{"compound": "(100) Ga₃CuBa surface", "space_group": "I4mm", "system": "8.8 Å thin film", "method": "r2SCAN-L", "remark": "doubtful: it includes the strain energy of another functional's geometry", "surface energy γ [J m-2]": 0.78}
{"compound": "(010) Al₂Cu₂Ni surface", "space_group": "Cm", "system": "5.3 Å thin film", "method": "optB86b-vdW", "remark": "doubtful: it includes the strain energy of another functional's geometry", "surface energy γ [J m-2]": 1.91}
{"compound": "(110) Ag₂YBa surface", "space_group": "P4/mmm", "system": "5.3 Å thin film", "method": "DFT (LDA)", "remark": "doubtful: it includes the strain energy of another functional's geometry", "surface energy γ [J m-2]": 0.92}
{"compound": "(010) VTi₃C₂N₂ surface", "space_group": "Cm", "system": "4.5 Å thin film", "method": "HISS", "remark": "doubtful: it includes the strain energy of another functional's geometry", "surface energy γ [J m-2]": 3.51}
{"compound": "(100) Ni₂RuW surface", "space_group": "I4/mmm", "system": "3.6 Å thin film", "method": "DFT-PBEsol", "surface energy γ [J m-2]": 2.88}
{"compound": "(100) ZnMg₃O₄ surface", "space_group": "Imm2", "system": "5.2 Å thin film", "method": "PBEsol+D3(BJ)+U", "remark": "doubtful: it includes the strain energy of another functional's geometry", "surface energy γ [J m-2]": 1.62}
{"compound": "(110) SnVS₄ surface", "space_group": "Imma", "system": "9.8 Å thin film", "method": "MACE-MPA-0 (machine-learned potential)", "surface energy γ [J m-2]": 0.20}
{"compound": "(110) Rh₄TiZr₃ surface", "space_group": "P4/mmm", "system": "11.0 Å thin film", "method": "TM", "remark": "doubtful: it includes the strain energy of another functional's geometry", "surface energy γ [J m-2]": 1.97}
{"compound": "(010) GaCu₂Ca₂ surface", "space_group": "C2/c", "system": "11.1 Å thin film", "method": "r2SCAN+D4", "remark": "doubtful: it includes the strain energy of another functional's geometry", "surface energy γ [J m-2]": 1.00}
{"compound": "(110) GaInSb₂ surface", "space_group": "Pmc2₁", "system": "3.9 Å thin film", "method": "DFT-HSE06", "remark": "doubtful: it includes the strain energy of another functional's geometry", "surface energy γ [J m-2]": 0.34}
{"compound": "(001) PdSrP surface", "space_group": "P2₁3", "system": "12.7 Å thin film", "method": "DFT-r2SCAN", "surface energy γ [J m-2]": 1.00}
{"compound": "(100) Ag₃Ti₂ surface", "space_group": "P4/nmm", "system": "10.0 Å thin film", "method": "DFT-PBEsol", "surface energy γ [J m-2]": 1.83}
{"compound": "(010) SnGeSeTe surface", "space_group": "Cc", "system": "12.6 Å thin film", "method": "DFT-HSE06", "remark": "doubtful: it includes the strain energy of another functional's geometry", "surface energy γ [J m-2]": 0.16}
{"compound": "(110) Heusler SnPd₂Hf surface", "system": "6.9 Å thin film", "method": "DFT-PBEsol", "surface energy γ [J m-2]": 1.48}
{"compound": "(100) Al₃Ga₂N₅ surface", "space_group": "C2/m", "system": "9.8 Å thin film", "method": "DFT-r2SCAN", "surface energy γ [J m-2]": 1.85}
{"compound": "SrAu2SnSe4", "space_group": "I222", "system": "(010) surface, 7.9 Å film", "method": "SOGGA", "remark": "doubtful: it includes the strain energy of another functional's geometry", "surface energy γ [J m-2]": 0.36}
{"compound": "(111) vacancy-ordered double perovskite rubidium hexachlorozirconate surface", "space_group": "Fm3̄m", "system": "17.5 Å thin film", "method": "r2SCAN+rVV10", "surface energy γ [J m-2]": 0.15}
{"compound": "RhAuCu2", "space_group": "P4/mmm", "system": "(110) surface, 3.9 Å film", "method": "DFT-r2SCAN", "surface energy γ [J m-2]": 1.68}
{"compound": "(100) NiHfGe₂ surface", "space_group": "P4/nmm", "system": "3.8 Å thin film", "method": "DFT-HSE06", "remark": "doubtful: it includes the strain energy of another functional's geometry", "surface energy γ [J m-2]": 1.62}
{"compound": "(010) Ga₂PAs surface", "space_group": "P2₁/m", "system": "13.7 Å thin film", "method": "MS-B86bl", "remark": "doubtful: it includes the strain energy of another functional's geometry", "surface energy γ [J m-2]": 0.69}
{"compound": "ZrCrB", "space_group": "P4/nmm", "system": "(001) surface, 6.7 Å film", "method": "DFT-PBEsol", "surface energy γ [J m-2]": 1.89}
{"compound": "CaInN", "space_group": "P4/nmm", "system": "(100) surface, 10.9 Å film", "method": "DFT-HSE06", "remark": "doubtful: it includes the strain energy of another functional's geometry", "surface energy γ [J m-2]": 0.89}
{"compound": "(112̄0) Au₆SrGe surface", "space_group": "R3̄m", "system": "13.7 Å thin film", "method": "DFT-PBEsol", "surface energy γ [J m-2]": 0.89}
{"compound": "(100) Zn₅Ag₄ surface", "space_group": "I4/mmm", "system": "16.5 Å thin film", "method": "DFT (LDA)", "remark": "doubtful: it includes the strain energy of another functional's geometry", "surface energy γ [J m-2]": 1.71}